Simulation summary

compound	symmetry	method	density of states within about 0.2 eV of the Fermi level [states/eV per atom]
ZrNiCuSi2	#119	AM05	0.278